{"compound": "rhombohedral lanthana (La2O3)", "space_group": "R-3c", "experimental value": "La2O3 (P-3m1): Debye temperature 433 K", "method": "GGA-PBEsol", "elastic constant C44 [GPa]": 39.34, "Poisson's ratio (Hill average)": 0.327, "longitudinal speed of sound in a polycrystal [km/s]": 5.078, "transverse speed of sound in a polycrystal [km/s]": 2.574, "elastic Debye temperature [K]": 332.8}
{"compound": "tetragonal PtCu8", "space_group": "I4/mmm", "method": "MEAM (force field)", "elastic constant C44 [GPa]": 75.03, "Poisson's ratio (Hill average)": 0.352, "longitudinal speed of sound in a polycrystal [km/s]": 4.493, "transverse speed of sound in a polycrystal [km/s]": 2.148, "elastic Debye temperature [K]": 312.4}